DFT results

Q: What does optB88-vdW//rev-vdW-DF2 give for the reaction Ti(NH2)Cp2* → Ti(NH2)(Cp)* + (Cp)* on N/Ti-terminated TiN(100) (remark: the same calculation in rev-vdW-DF2 missed its lab check)?
A: The transition-state energy relative to the adsorbed reactant is 0.15 eV.

Q: What does r2SCAN+rVV10//rev-vdW-DF2 give for the reaction Ru(dmpd)2* → Ru(dmpd)* + dmpd* on Ru(10-15) precovered with 1.2 dmpd per nm² (1.69 nm² cell, dmpd: 2,4-dimethylpentadienyl) (remark: the same calculation in rev-vdW-DF2 missed its lab check on clean surfaces' barriers; an adsorbed state may be short-lived; a lower path may have been missed; the saddle is mainly another motion than the bond's breaking; DFT didn't follow the whole path)?
A: The transition-state energy relative to the adsorbed reactant is 0.32 eV.

Q: What does RPBE//rev-vdW-DF2 give for SiH2I2(ads) → SiHI2(ads) + H(ads) on NiSi2(111) (Si termination, Ni precoverage 15.6 nm⁻²) (surface cell area 1.15 nm²) (remark: an adsorbed state may be short-lived; it may split as it lands)?
A: The transition-state energy relative to the adsorbed reactant is 0.08 eV.

Task: estimate the rev-vdW-DF2 result for the splitting of adsorbed Rh(acac)(CO)2 into Rh(CH3C(O)CHC(CH2)O)(CO)2* and H* on Rh(111) with a preadsorbed C2H5 density of 5.1 per nm² (1.57 nm² cell, acac: acetylacetonate) (remark: this method missed its lab check on clean surfaces' barriers; the barrier may be too high, as the path starts above the reactants' lowest state).
Answer: transition-state energy relative to the adsorbed reactant 2.23 eV, apparent activation barrier, referenced to the gas-phase reactant 0.58 eV and ΔE_TS relative to the clean surface (gas-phase reference for both) 3.50 eV

Task: estimate the r2SCAN+rVV10//rev-vdW-DF2 result for the reaction AlFI* → AlI* + F* on Al-terminated D023-ZrAl3(110) (remark: the same calculation in rev-vdW-DF2 missed its lab check).
Answer: transition-state energy relative to the adsorbed reactant 0.56 eV

Q: What does optB88-vdW//rev-vdW-DF2 give for the reaction Si3H8* → SiH3SiH2* + SiH3* on Ni/Si-terminated NiSi(111) precovered with 8.6 CO per nm² (1.16 nm² cell) (remark: the same calculation in rev-vdW-DF2 missed its lab check on clean surfaces' barriers; the surface itself rearranges; the barrier may be too high, as the path starts above the reactants' lowest state; the layer rearranges into a higher form than its reference, and a lower one may exist)?
A: The transition-state energy relative to the adsorbed reactant is 3.45 eV.

Task: estimate the r2SCAN+rVV10//rev-vdW-DF2 result for the HfSi(210) surface reaction SiCl2I2* → SiClI2* + Cl* (Si-terminated slab, cell edges b < c < a) (remark: the same calculation in rev-vdW-DF2 missed its lab check; a pose with a barely broken bond is lower; it probably has a faster way to split).
Answer: transition-state energy relative to the adsorbed reactant 0.26 eV

Q: What does optB88-vdW//rev-vdW-DF2 give for (CH3)2NNH2(ads) → CH3N(CH2)NH2(ads) + H(ads) on Mo(110) at a PhEt precoverage of 1.7 nm⁻² (1.75 nm² cell, PhEt: ethylbenzene) (remark: the same calculation in rev-vdW-DF2 missed its lab check on clean surfaces' barriers; the search may have missed a lower arrangement of the layer)?
A: The transition-state energy relative to the adsorbed reactant is 0.44 eV.

Q: What does r2SCAN+rVV10//rev-vdW-DF2 give for HI(ads) → H(ads) + I(ads) on Ir(111) with 5.8 I atoms per nm² preadsorbed (surface cell area 1.03 nm²) (remark: the same calculation in rev-vdW-DF2 missed its lab check on clean surfaces' barriers)?
A: The transition-state energy relative to the adsorbed reactant is 0.12 eV and the reverse E_a relative to isolated adsorbed products is 1.22 eV.

Task: estimate the rev-vdW-DF2 result for SiFCH3(ads) → SiCH3(ads) + F(ads) on Ti5Si3(0001) with mixed Si/Ti termination (remark: this method missed its lab check; the program warned about an electronic state; the barrier may be too low, as DFT didn't follow the whole path).
Answer: transition-state energy relative to the adsorbed reactant 0.12 eV

Task: estimate the optB88-vdW//rev-vdW-DF2 result for the reaction TaCl5* → TaCl4* + Cl* on Si-terminated TaSi2(10-12) precovered with 17.7 Ta per nm² (1.53 nm² cell) (remark: the same calculation in rev-vdW-DF2 missed its lab check on clean surfaces' barriers; the surface itself rearranges; an adsorbed state may be short-lived; it may split as it lands; the layer has a lower arrangement that the search missed).
Answer: transition-state energy relative to the adsorbed reactant 0.41 eV

Task: estimate the rev-vdW-DF2 result for the reaction Ni(CH2CHCH2)(Cp)* → Ni(CH2CHCH)(Cp)* + H* on Al/Ni-terminated NiAl(110) precovered with 2.1 CH3CH(CH2)CH3 per nm² (surface cell area 0.94 nm²) (remark: this method missed its lab check on clean surfaces' barriers).
Answer: transition-state energy relative to the adsorbed reactant 1.01 eV, apparent activation barrier, referenced to the gas-phase reactant 0.30 eV and ΔE_TS relative to the clean surface (gas-phase reference for both) -0.06 eV

Task: estimate the r2SCAN+rVV10//rev-vdW-DF2 result for Br loss from MoBr4* to give MoBr3* and Br* on the Si-terminated (112) facet of tetragonal-phase MoSi2 already carrying 5.6 I adatoms per nm² (surface cell area 1.24 nm²) (remark: the same calculation in rev-vdW-DF2 missed its lab check on clean surfaces' barriers; the surface itself rearranges; the layer rearranges into a higher form than its reference, and a lower one may exist; the search may have missed a lower arrangement of the layer).
Answer: transition-state energy relative to the adsorbed reactant 1.14 eV, apparent activation barrier, referenced to the gas-phase reactant 0.92 eV and ΔE_TS relative to the clean surface (gas-phase reference for both) 3.90 eV

Task: estimate the r2SCAN+rVV10//rev-vdW-DF2 result for the reaction Co(tmeda)Cl2* → Co(CH3N(CH2)CH2CH2N(CH3)CH3)Cl2* + H* on Co/Si-terminated CoSi(100) precovered with 14.1 Si per nm² (1.56 nm² cell, tmeda: tetramethylethylenediamine) (remark: the same calculation in rev-vdW-DF2 missed its lab check on clean surfaces' barriers; the surface itself rearranges; an adsorbed state may be short-lived; the energy of spin polarization is rev-vdW-DF2's; the slab's lower magnetic state isn't used).
Answer: transition-state energy relative to the adsorbed reactant 1.71 eV

Q: What does optB88-vdW//rev-vdW-DF2 give for the reaction Al(CH3CH(CH2)CH3)(iPr-amd)* → Al(iPr-amd)* + CH3CH(CH2)CH3* on Al/Cu-terminated η2-CuAl(001) (axes b < c < a) (iPr-amd: N,N'-diisopropylacetamidinate) (remark: the same calculation in rev-vdW-DF2 missed its lab check)?
A: The transition-state energy relative to the adsorbed reactant is 0.92 eV.

Q: What does RPBE//rev-vdW-DF2 give for the reaction Ru(tmm)(CO)3* → Ru(CO)3* + tmm* on Al-terminated RuAl(100) precovered with 14.9 Al per nm² (1.61 nm² cell, tmm: trimethylenemethane) (remark: the surface itself rearranges; an adsorbed state may be short-lived; the barrier may be far too high, as the path may not begin at the reactant's lowest pose; the layer is metastable; the path may rise further; only an estimate, as no saddle converged; the reactant is unbound in this method, so this means little)?
A: The transition-state energy relative to the adsorbed reactant is 0.71 eV.